Computed values

Calculations on NdZnAsO (P4/nmm) with Boltzmann equation in r2SCAN yield a share of the lattice thermal conductivity that is tunnelling between modes at 300 K by the Boltzmann equation in r2SCAN of 2.10 %, a ratio of the best direction's lattice thermal conductivity to the worst's at 300 K by the Boltzmann equation in r2SCAN of 2.63, a lattice thermal conductivity in r2SCAN at 300 K in the worst direction of 2.96 W/(m K), a mean width of the phonons, as a share of their frequency, at 300 K by the Boltzmann equation in r2SCAN of 1.85 % and a mean lattice thermal conductivity at 300 K by the Boltzmann equation in r2SCAN of 6.18 W/(m K). Calculations on TbMoO4Cl (C2/m, no. 12) with Boltzmann equation in r2SCAN yield a share of the lattice thermal conductivity that is tunnelling between modes at 300 K by the Boltzmann equation in r2SCAN of 15.94 %, a ratio of the best direction's lattice thermal conductivity to the worst's at 300 K by the Boltzmann equation in r2SCAN of 1.32, a lattice thermal conductivity in its worst direction at 300 K by the Boltzmann equation in r2SCAN of 1.82 W/(m K), a mean width of the phonons, as a share of their frequency, at 300 K by the Boltzmann equation in r2SCAN of 4.35 % and a mean lattice thermal conductivity in r2SCAN at 300 K of 2.04 W/(m K). With Boltzmann equation in r2SCAN, we obtain for Nd<sub>2</sub>O<sub>3</sub> (R-3c) a share of the lattice thermal conductivity that is tunnelling between modes at 300 K by the Boltzmann equation in r2SCAN of 3.50 %, a ratio of the best direction's lattice thermal conductivity to the worst's at 300 K by the Boltzmann equation in r2SCAN of 1.25, a lattice thermal conductivity in its worst direction at 300 K by the Boltzmann equation in r2SCAN of 7.40 W/(m K), a mean width of the phonons, as a share of their frequency, in r2SCAN at 300 K of 2.3 % and a mean lattice thermal conductivity at 300 K by the Boltzmann equation in r2SCAN of 8.65 W/(m K). With Boltzmann equation in r2SCAN+rVV10, we obtain for beta-InSe (P63/mmc) a share of the lattice thermal conductivity that is tunnelling between modes at 300 K by the Boltzmann equation in r2SCAN of 0.44 %, a ratio of the best direction's lattice thermal conductivity to the worst's at 300 K by the Boltzmann equation in r2SCAN of 7.24, a lattice thermal conductivity in its worst direction at 300 K by the Boltzmann equation in r2SCAN of 1.66 W/(m K), a mean width of the phonons, as a share of their frequency, at 300 K by the Boltzmann equation in r2SCAN of 0.90 % and a mean lattice thermal conductivity at 300 K by the Boltzmann equation in r2SCAN of 8.57 W/(m K). In experiments on InSe (γ, R3m), the thermal conductivity is 1.74 W/(m K) (along c). With Boltzmann equation in r2SCAN, we obtain for LaMnSbO<sub>6</sub> (P312) a share of the lattice thermal conductivity that is tunnelling between modes at 300 K by the Boltzmann equation in r2SCAN of 2.14 % and a mean width of the phonons, as a share of their frequency, in r2SCAN at 300 K of 1.0 %. Calculations on VO<sub>2</sub>(B) (C2/m) with Boltzmann equation in r2SCAN yield a share of the lattice thermal conductivity that is tunnelling between modes at 300 K by the Boltzmann equation in r2SCAN of 6.17 % and a mean width of the phonons, as a share of their frequency, in r2SCAN at 300 K of 2.2 %. With Boltzmann equation in r2SCAN+rVV10, we obtain for Rb<sub>2</sub>GeP<sub>2</sub> (Ibam) a share of the lattice thermal conductivity that is tunnelling between modes at 300 K by the Boltzmann equation in r2SCAN of 5.49 %, a ratio of the best direction's lattice thermal conductivity to the worst's at 300 K by the Boltzmann equation in r2SCAN of 3.89, a lattice thermal conductivity in its worst direction at 300 K by the Boltzmann equation in r2SCAN of 0.87 W/(m K), a mean width of the phonons, as a share of their frequency, at 300 K by the Boltzmann equation in r2SCAN of 2.95 % and a mean lattice thermal conductivity in r2SCAN with dispersion forces at 300 K of 1.82 W/(m K). Calculations on CaCd<sub>3</sub>O<sub>4</sub> (Imm2) with Boltzmann equation in r2SCAN yield a share of the lattice thermal conductivity that is tunnelling between modes at 300 K by the Boltzmann equation in r2SCAN of 2.03 %, a ratio of the best direction's lattice thermal conductivity to the worst's at 300 K by the Boltzmann equation in r2SCAN of 2.10, a lattice thermal conductivity in its worst direction at 300 K by the Boltzmann equation in r2SCAN of 7.48 W/(m K), a mean width of the phonons, as a share of their frequency, at 300 K by the Boltzmann equation in r2SCAN of 2.80 % and a mean lattice thermal conductivity in r2SCAN at 300 K of 11.0 W/(m K).